First-principles data

## V_N near the interfaces of SiO2 on polar-terminated GaN, 0.7 Å into the GaN from interface 2, the N face, (000-1), of GaN against SiO2, total charge +1, reaction: among the atoms of the N vacancy + H2, a step that breaks Ga-H and Si-H and forms Ga-H and Si-H
r²SCAN + transition-state theory with a kT/h prefactor results
remark: one path at one site in one model; a more direct path may be much lower; not checked against measurements
decadic logarithm of the forward rate constant in 1/s, corrected for zero-point energy, at 125 °C: 1.8
decadic logarithm of the forward rate constant in 1/s, corrected for zero-point energy, at 400 °C: 6.6

## Si0.5Ge0.5(100)-(2×1), with one Cl on each dimer atom, Mg atom (in C5H5Mg; bonded to 5 C, and to 2 Cl of the surface) of reacted MgCp2 (turned into C10H10ClMg (with Cl from the slab, on Cl and Si)), coverage 0.82 per nm²
r²SCAN on r²SCAN+rVV10 geometries results
remark: one random arrangement of the alloy; other products may be lower
atoms-in-molecules (AIM) charge on Mg in the ground state: 1.66 e
net Bader charge of the core-ionized magnesium atom, core-hole charge included: 2.06 e
increase in the adsorbate's Bader electron population with the core hole (an overestimate of the charge transfer): 0.27